Calculated properties

substitutional chlorine impurity (Cl_O) in amorphous InGaZnO4 prepared by melt quenching at 3 K/ps, Fermi level at Ec, reference states 1/2 Cl2 and 1/2 O2, first shell of the O site before defect formation: Ga 1.85 Å, Zn 1.96 Å, In 2.16 Å, In 2.38 Å
functional: DD-PBE0
remark: a learned potential made the glass; not checked against measurements; one site in one model
ΔEf (charge +1): 3.41 eV
ΔEf (charge -1): 4.12 eV

CCHCHCHCHC_ads on rhodium (111)
functional: r²SCAN+rVV10//rev-vdW-DF2
remark: the same calculation in rev-vdW-DF2 missed its lab check; the slab's lower magnetic state isn't used
formation energy relative to CH4(g) and H2(g): 6.00 eV

cyclic adsorbate cyclo[C(CHCH2)CCCHCH] on a Ru(10-15) slab
functional: optB88-vdW//rev-vdW-DF2
remark: the same calculation in rev-vdW-DF2 missed its lab check
formation energy relative to CH4(g) and H2(g): 5.89 eV

Ir(C2H5)(CO)3_ads on iridium (111)
functional: optB88-vdW//rev-vdW-DF2
remark: the same calculation in rev-vdW-DF2 missed its lab check; a ligand is bound by another atom than usual; some starts fell apart, so it may be short-lived
energy of formation from Ir(s), CH4(g), H2O(g) and H2(g): 4.35 eV

Al(N(CH3)2) adsorbed on Mo(111)
functional: RPBE//rev-vdW-DF2
remark: the same calculation in rev-vdW-DF2 missed its lab check
energy of formation from Al(s), CH4(g), NH3(g) and H2(g): 0.36 eV